1. Si(111) whose top-layer Si atoms each carry one H, etch step (*Si)SiF3 + F(g) → *Si• + SiF4(g) (F• breaking the last Si-Si back bond), periodic surface cell, 1.15 nm² in area: r²SCAN+rVV10 ZPE correction to the reaction energy (separated reactants → separated products) 0.06 eV